Experiment gives unstrained ZnO (wurtzite, P63mc) a hole mass of 0.59 m_e (single value). Within GLLB-SC, B1 ZnO (+1.6% biaxial strain in the (001) plane) is found to have a harmonic mean of the directional hole effective masses of 0.922 m_e.